DFT results

DFT-r2SCAN gives Be on Ga's site in CuAu-I ordered InGaAs2 (P-4m2) (In and Ga in alternate (001) planes (the real alloy is mostly random), charge -1) (remark: such values missed their lab check; one k-point can split like atoms by about 0.3 eV) an initial-state contribution to the As 3d XPS binding-energy shift from the pristine crystal, averaged over 4 atoms 2.3 Å from the defect centre of -0.44 eV.
transition-state theory with Eckart tunneling on PBE0-D3(BJ)//ωB97X-D3(BJ) predicts that the gas-phase protolysis Sc(Me-amd)Cp2 + CH3OH → Sc(CH3O)Cp2 + HMe-amd (HMe-amd: N,N'-dimethylacetamidine, Me-amd: N,N'-dimethylacetamidinate) (remark: the same calculation in ωB97M-V missed its lab check on rates; overstated, as the saddle lies below the reactants) has a log10 rate constant (cm3 molecule-1 s-1, 100 °C, high-P limit) of -15.2, a log10 rate constant (cm3 molecule-1 s-1, 200 °C, high-P limit) of -15.3, a log10 rate constant (cm3 molecule-1 s-1, 300 °C, high-P limit) of -15.4 and a log10 rate constant (cm3 molecule-1 s-1, 400 °C, high-P limit) of -15.4.
r²SCAN+rVV10 predicts that a neutral Se atom on P's site in H-covered InP(001), 2×2 reconstructed (one H per dimer, 1.39 nm² cell) (remark: this method missed its lab check; the dopant has lost some of that site's bonds) has a segregation energy from the ninth atomic layer to the top atomic layer (a threefold site next to one anion) (negative if favourable) of -0.60 eV.
DFT-r2SCAN predicts that the point defect Mo_Ni in orthorhombic dinickel silicide (Ni₂Si) (Pnma, No. 62) (lowest-energy inequivalent site, rich limits bounded by the elemental phases or spontaneous vacancy formation, competing compounds not considered) (remark: not checked against measurements) has a solution energy of Mo under Ni-rich conditions, relative to bulk Mo of 1.01 eV and a solution energy of Mo under Si-rich conditions, relative to bulk Mo of 0.22 eV.
r²SCAN+rVV10 predicts that the removal of one surface atom as GeBr(g) on Ge(110), with one H on each top Ge atom, after replacing 8.8 H per nm² by Br (1.36 nm² cell) (remark: not checked against measurements; a rebuilt layer, which a real surface needn't reach; an upper bound) has a removal energy at the easiest site found, with any ligands taken from the surface of 4.01 eV.
HSE06 ΔSCF on r²SCAN geometries predicts that a Zn atom (neighbours O at 1.96, 2.04, 2.10 and 2.30 Å; H at 1.68 Å; nearest metal Zn at 2.67 Å; 1.68 Å from the defect) at interstitial H (charge -1; as H on metal; nearest metals Zn at 1.7 Å, Zn at 1.8 Å, Zn at 2.8 Å, Zn at 3.3 Å and Zn at 3.4 Å) in amorphous ternary oxide containing gallium and zinc in a mole ratio of 1 to 5 (remark: not checked against measurements; a learned potential made the glass; usually not the lowest form at this charge; without the cell's charged background, about 0.2 eV higher per unit of positive charge) has a Zn 2p chemical shift in binding energy, referenced to the average of all Zn sites in the defect-free film of -0.36 eV.
DFT-r2SCAN gives a free-standing [111] nanowire (d = 0.87 nm) of cubic osmium monosilicide (OsSi) (Pm3̄m, No. 221) (periodic Os₁₂Si₁₂ cell of 24 atoms, competing spin-polarized solution, site moments reaching 0.1 μ_B and adding up to 0.96 μ_B per cell) (remark: not checked against measurements; another spin state competes) a ballistic Landauer conductance normalised to wire cross-sectional area (axial current, 300 K) of 0.894 ×10¹⁵ S/m².
TASK on r²SCAN geometries predicts that In2O3 (Ia-3) with Br on 1.04% of the O sites (4.8×10²⁰ cm⁻³) (periodic array of neutral dopants, at the undoped r2SCAN lattice, no spin-orbit coupling) (remark: not checked against measurements) has an electron–dopant scattering potential (rms matrix element × cell volume) for states 0.54 Å⁻¹ apart and 0.99 eV from the band edge of 40 eV Å³.
DFT-PBEsol predicts that Ca/Ta co-substituted Pca2₁ ZrO₂ (Ca on 6.25% of cation sites, Ta on 12.5% of cation sites) (zero external stress, random alloy modelled by one Zr₂₆Ta₄Ca₂O₆₄ SQS) has a mean static k value at fixed strain of 28.4, a κ along the long axis a (static, fixed strain) of 23.4, an ε22^S (static) of 32.9 and a static relative permittivity εr along the polar c-axis at constant strain of 28.8.
RPBE ΔSCF on r²SCAN+rVV10 geometries predicts that a C atom (bonded to 2 H, N and C; C-N 1.40 Å, C-C 1.52 Å; one of 3 alike) of intact adsorbed Hf(NEt2)4 on Ru(0001) surface with a 1/4 ML p(2×2) oxygen adlayer in hcp hollow sites (adsorbate coverage of 0.57 per nm²) (remark: not checked against measurements) has a core-level C 1s binding-energy shift (relative to C bonded to 2 H, N and C in gaseous Hf(NEt2)4, a mean over 8 such atoms, after adding the adsorbate-free surface's work function) of -0.44 eV.
B2GP-PLYP-D3(BJ)//ωB97X-D3(BJ) gives the gas-phase dissociative electron attachment e⁻ + TeCl(OtBu) → Te(OtBu) + Cl⁻ (remark: not checked against measurements) a 0 K thermochemical threshold energy of -0.83 eV.
r²SCAN with half a core hole gives an O atom (neighbours Ga at 1.85 Å (which has 4 O), Zn at 1.92 Å (5 O), In at 2.17 Å (6 O)) in a-InGaZnO (In:Ga:Zn = 4:1:1) (undefected host, quenched structure no. 6, broadening width 1 eV, energies corrected to reproduce the experimental peak in ZnO) (remark: such values missed their lab check; a learned potential made the glass) an onset energy of the oxygen K-edge NEXAFS spectrum at the 0.25 Mb level of 532.23 eV, an O K-edge absorption centroid position in the 528–548 eV window of 538.79 eV, an E_peak (O K-edge XAS, peak 1 of 3) of 534.8 eV, an O K-edge absorption peak energy (2nd of 3 peaks) of 538.8 eV and a position of the 3rd of 3 oxygen K-edge X-ray absorption peaks of 544.6 eV.
r²SCAN on r²SCAN+rVV10 geometries predicts that a surface Mo atom (bonded to 10 Mo, and to F of the adsorbate; 0.1 Å above the adsorbate-free surface's top heavy atom) beside intact adsorbed CH3F on adsorbate-free Mo(110) (adsorbate coverage of 0.89 per nm²) has a ground-state QTAIM charge of Mo of 0.12 e and an atoms-in-molecules (AIM) charge on Mo with the core vacancy present and its charge counted of -0.29 e.
DFT-r2SCAN predicts that the point defect Tc_In in cubic indium phosphide (F4̄3m, No. 216) (ground-state structure at each charge state q) has a (+1/0) charge transition level above the VBM of 0.25 eV, a d(ET − EV)/dp, +1/0 level of -19 meV/GPa and a pressure dependence of the (+1/0) level depth below EC, d(EC − ET)/dP of 105 meV/GPa.
r²SCAN+rVV10 predicts that the etch reaction PdCl2(s) + HNMe2(g) → PdCl(NMe2)(g) + HCl(g) of bulk PdCl2 (Pnnm) (remark: another spin state is close in energy) has an overall reaction energy, normalised to the number of atoms removed of 3.04 eV.
ωB97M-V//r²SCAN+rVV10 gives the reaction Sr* + F* + Ga(NMe2)3(g) → Sr(NMe2)* + GaF(NMe2)2(g) at a top Sr atom (originally bonded to 7 F) on SrF₂ surface with (111) orientation (cell area 1.29 nm²) (remark: not checked against measurements) a ΔE_rxn for the ligand-uptake step of 1.52 eV.
r²SCAN molecular dynamics gives one impact of a neutral 50 eV Ar atom on Si(100)-(2×1) surface with all dimers doubly occupied by Br (one per dimer atom) (incidence angle 75° to the normal, impact parameters 1.18 Å (Br, 2.1 Å above the top) and 0.66 Å (Br, 2.1 Å above the top), 0 K, depth zero at the highest host atom, positive inward, negative outward) (remark: one trajectory, not a mean) an instantaneous slab kinetic energy (t = 164.8 fs) of 1.04 eV and an instantaneous slab kinetic energy (t = 205.3 fs) of 1.67 eV.
r²SCAN+rVV10 + transition-state theory with a kT/h prefactor predicts that a Si dangling bond bonded to two Si atoms and one Ge atom near the SiO₂/strained Si₀.₇₅Ge₀.₂₅(110) interface, Si₀.₇₅Ge₀.₂₅ at the in-plane lattice constant of Si (0.8 Å into the Si0.75Ge0.25 from interface 2, total charge 0, reaction: Si• + H2O → Si-OH + H) (remark: one path at one site in one model; the bonds that change differ from those named; the released atom ends up bonded, not free; not checked against measurements) has a log10 of the reverse-reaction rate per second with zero-point vibrational energy correction, 125 °C of 8.2 and a log10 of the reverse-reaction rate per second with zero-point vibrational energy correction, 400 °C of 10.4.
r²SCAN+rVV10 predicts that Co substituting for Si at the coincidence interface of C54 TiSi₂(001) with two sheets of graphene (substituting for Si 3.7 Å from the interface plane, one solute atom per 0.59 nm², matched at 1:4 surface cells, rotated by 0.1°, graphene strained by -2.8% and -3.4%, with a the shortest axis and c the longest) (remark: not checked against measurements; an idealized interface, with no sites tried inside the graphene) has a segregation energy E_seg (zero: solute substituting in bulk TiSi₂, negative: bound) of -0.75 eV.
DFT-r2SCAN gives layered hexagonal (held flat) AlN with Mg on 8.33% of the cation sites and Zr on 8.33% of the cation sites (clamped to the wurtzite phase's (0001) plane at -2% biaxial strain, one quasi-random Al40Mg4Zr4N48 cell) (remark: not checked against measurements) an energy relative to the wz film of 474.7 meV per formula unit.
DFT-r2SCAN gives the Ba_Hf-Si_Hf associate in monoclinic hafnium oxide (P2₁/c, No. 14) (net charge -2 e) an O Bader charge (one atom, 4.2 Å from the defect center) of -1.34 e and an O Bader charge (one atom, 4.5 Å from the defect center) of -1.34 e.
DD-PBE0 on r²SCAN geometries predicts that an extra Y atom in amorphous Zr2Al2O7 (charge +3, mean over cells) (remark: not checked against measurements; a learned potential made the glass; a lower path may be missing) has a barrier for 10 Å migration out of its deepest site of 4.36 eV.
DFT-r2SCAN gives one H substituting for O in amorphous In-Hf-Zn oxide (In:Hf:Zn = 3:1:2) (mean over sites, Fermi level at the conduction band minimum, against ½O₂ and ½H₂) (remark: a learned potential made the glass; not checked against measurements) a ΔEf (charge +1) of 3.53 eV.
DD-PBE0 on HSE06 geometries predicts that the point defect Mo_Si in zinc-blende silicon carbide (3C polytype, charge +1, spin 1/2, about D2d symmetry, nucleus: C with 3 Si at 1.89 to 1.91 Å and 1 Mo at 1.98 Å, 1.98 Å from the atom with the most spin, mean of 4 alike) has an isotropic ¹³C hyperfine coupling constant of -13.5 MHz, a dipolar ¹³C hyperfine coupling constant T (A∥ = a_iso + 2T) of 1.82 MHz and a Voronoi atomic spin population ρ of 0.017 electrons.